Calculated properties

crystal  space group  system  method  remark  result
monoclinic V₅Ni  #10  +0.5% biaxial strain in the (001) plane  MEAM (force field)  -  volume 13 Å³/atom
orthorhombic Mo₂Ru₃Al₂Rh  #38  -  DFT-PBEsol  -  formation energy -0.2 eV/atom
VSnS3Te  P3m1  -  r2SCAN+D3(BJ)  -  formation energy -0.6 eV/atom
K2NiF4-type Ca₂SiO₄  -  +3% shear strain between [001] and [100]  DFT-PBEsol  -  lowest optical phonon at the zone centre (negative if imaginary) 192.6 cm⁻¹
tetragonal Ba₂HfS₂Se₂  #139  +1.2% biaxial strain in the (001) plane  DFT-HSE06  -  calculated smallest direct gap 1.499 eV; energy relative to the unstrained cell 3.457 meV/atom; mean in-plane stress, positive in tension 1.556 GPa
TaMoNiPt  Pmmm  -  SCAN+rVV10  -  density of states within about 0.2 eV of the Fermi level 0.645 states/eV per atom; mean Fermi velocity 4.071 10⁵ m/s
cubic NbCr₂  #227  on the lattice of VCr2  AM05  -  magnetic moment 0.0 μB/atom
Ca2Pt3Rh  R-3m  -  PET-OMAD-S (machine-learned potential)  -  volume 18 Å³/atom
rhombohedral K₃ScCl₆  #148  -  DFT-PBEsol  doubtful  hole mass (harmonic mean over directions) 7.102 m_e
cubic Lu₆AlGaN₂  #225  -  DFT-PBEsol  -  lowest optical phonon at the zone centre (negative if imaginary) 38.13 cm⁻¹
rhombohedral YVN₂  #166  -  optB88-vdW  -  volume 11 Å³/atom
rhombohedral Cd₂Hg₂ZnTe₅  #160  -  DFT-PBEsol  doubtful  lattice thermal conductivity along the c axis at 300 K 1.132 W/(m K)
half-Heusler ZrNiGe  -  -1.5% biaxial strain in the (001) plane  GW (G0W0 from HSE06)  -  calculated band gap 1.4 eV
tetragonal In₄NAs₂Bi  #82  -  DFT-r2SCAN  -  density 6.489 g/cm³; mean distance to the nearest neighbour 2.412 Å; lattice constant a 5.998 Å; lattice constant c 11.84 Å; mean distance from the In site to its first shell of neighbours 2.219 Å
cubic MoIrGe  #216  -  DFT-r2SCAN  -  density of states within about 0.2 eV of the Fermi level 0.779 states/eV per atom; mean Fermi velocity 3.606 10⁵ m/s; Drude plasma energy (mean over directions) 4.564 eV; resistivity times mean free path, ρλ (mean over directions) 9.614 10⁻¹⁶ Ω m²
monoclinic In₂B₂N₂SbAs  #8  -  PET-OMat-S (machine-learned potential)  -  lowest optical phonon at the zone centre (negative if imaginary) 78.22 cm⁻¹
Bi2Te3-type In₂Te₃  #166  -  rVV10  -  density of states within about 0.2 eV of the Fermi level 0.323 states/eV per atom
monoclinic CsRbLi₄Cl₆  #12  -  r2SCAN0+SOC  -  volume 24 Å³/atom
MgCd3Te4  P3m1  +1% uniaxial strain along [1-100]  DFT (LDA)  -  calculated smallest direct gap 0.708 eV
tetragonal Al₄AuCu  #97  -  DFT-r2SCAN  -  volume 16 Å³/atom
Be5Se2Te3  I-4m2  -  TM  -  hole mass (harmonic mean over directions) 0.339 m_e
GeSi8C  R3m  at 4 GPa  DFT-HSE06  -  volume 18 Å³/atom
orthorhombic Mg₂Rh₃In  #65  -1.5% uniaxial strain along [100]  DFT-HSE06  -  calculated band gap 0.0 eV
tetragonal MoCu₂Al  #99  -  DFT-PBEsol  -  resistivity at 300 K 15 μΩ cm